DFT results

PBE0-D3(BJ) predicts that the gas-phase reaction SeMe(OEt) → SeMe + OEt has an initial-state Se-O bond length for the ligand that is lost of 1.796 Å, a Σ(Wiberg-Mayer bond orders) to the leaving ligand of 0.87, a k_rel (relaxed force constant) of the bond undergoing dissociation of 346 N/m, a q_Bader(leaving ligand) in the reactant of -0.49 e and a vertical electronic dissociation energy (unrelaxed fragments) of 245 kJ mol⁻¹.